Calculated properties

compound  system  method  remark  theoretical intrinsic coercivity from the steepest slope of the polarization-reversal path, forward [MV/cm]  theoretical intrinsic coercivity from the steepest slope of the polarization-reversal path, backward [MV/cm]
polar orthorhombic (Pca21) HfO2 with Gd on 6.25% of the cation sites and compensating vacancies on 1.56% of the O sites  (111) film at -2% biaxial strain, one quasi-random Hf30Gd2O63 cell, uniform polarization reversal through the tetragonal structure  PBEsol  the same calculation in r2SCAN+rVV10 missed its lab check; real films switch at far lower fields  7.4  9.5
polar orthorhombic (Pca21) HfO2 with Y on 12.5% of the cation sites and compensating vacancies on 3.12% of the O sites, with the dopants filling adjacent cation planes in turn, normal to the polar phase's b axis  stress-free, Hf28Y4O62 cell, uniform polarization reversal with oxygen crossing the cation planes, through Pbcm  r2SCAN  the same calculation in r2SCAN+rVV10 missed its lab check; real films switch at far lower fields  18.1  20.2
Er-doped polar orthorhombic ZrO2 (Pca2₁) with Er on 6.25% of cation sites and charge-compensating vacancies on 1.56% of O sites  (001) film at -2% biaxial strain, one quasi-random Zr30Er2O63 cell, uniform polarization reversal through the tetragonal structure  r²SCAN+rVV10  this method missed its lab check; real films switch at far lower fields  7.8  7.2
polar o-phase Hf0.5Zr0.5O2 (Pca21, No. 29) with Se at an anion-site fraction of 3.12%  stress-free, one quasi-random Hf16Zr16O62Se2 cell, uniform polarization reversal with the polar and spacer layers swapping roles  r2SCAN  the same calculation in r2SCAN+rVV10 missed its lab check; real films switch at far lower fields  13.7  8.8
Ga- and P-codoped o-Hf0.5Zr0.5O2 (Pca2₁), Ga at 3.12% and P at 3.12% of the cation sublattice  stress-free, one quasi-random Hf15Zr15GaPO64 cell, uniform polarization reversal with the polar and spacer layers swapping roles  r²SCAN+rVV10  this method missed its lab check; another path to the same state is lower; real films switch at far lower fields  25.6  23.2
polar orthorhombic (Pca21) Hf0.5Zr0.5O2 with Al on 6.25% of the cation sites and W on 3.12% of the cation sites  stress-free, one quasi-random Zr15Hf14Al2WO64 cell, uniform polarization reversal through the tetragonal structure  PBEsol  the same calculation in r2SCAN+rVV10 missed its lab check; the tetragonal structure is distorted; real films switch at far lower fields  7.3  9.6
polar Pca2₁ phase of Hf0.25Zr0.75O2 with 6.25 cat.% Ti  stress-free, one quasi-random Zr23Hf7Ti2O64 cell, uniform polarization reversal through the tetragonal structure  r2SCAN  the same calculation in r2SCAN+rVV10 missed its lab check; real films switch at far lower fields  9.3  11.4
polar orthorhombic (Pca21) ZrO2 with Zn on 3.12% of the cation sites and compensating vacancies on 1.56% of the O sites  (001) film at +2% biaxial strain, one quasi-random Zr31ZnO63 cell, uniform polarization reversal with oxygen crossing the cation planes, through Pbcm  LDA  the same calculation in r2SCAN+rVV10 missed its lab check; real films switch at far lower fields  13.0  13.0
polar orthorhombic ZrO2 (space group Pca2_1) with 6.25% of the cations replaced by Sc and 3.12% of the anions replaced by Cl  stress-free, one quasi-random Zr30Sc2O62Cl2 cell, uniform polarization reversal through the tetragonal structure  r²SCAN+rVV10  this method missed its lab check; real films switch at far lower fields  11.6  9.3
polar orthorhombic (Pca21) ZrO2 with N on 1.56% of the anion sites and H on 1.56% of the anion sites  stress-free, Zr32O62NH cell, uniform polarization reversal with the polar and spacer layers swapping roles  r2SCAN  the same calculation in r2SCAN+rVV10 missed its lab check; real films switch at far lower fields  10.0  7.9
polar orthorhombic (Pca21) HfO2 with Sc on 12.5% of the cation sites and compensating vacancies on 3.12% of the O sites  (111) film at 0% biaxial strain, one quasi-random Hf28Sc4O62 cell, uniform polarization reversal through the tetragonal structure  PBEsol  the same calculation in r2SCAN+rVV10 missed its lab check; the tetragonal structure is distorted; real films switch at far lower fields  16.2  7.9
Y- and Ta-codoped o-HfO2 (Pca2₁), Y at 6.25% and Ta at 6.25% of the cation sublattice  (001) film at -2% biaxial strain, one quasi-random Hf28Y2Ta2O64 cell, uniform polarization reversal with oxygen crossing the cation planes, through Pbcm  PBEsol  the same calculation in r2SCAN+rVV10 missed its lab check; real films switch at far lower fields  21.3  21.8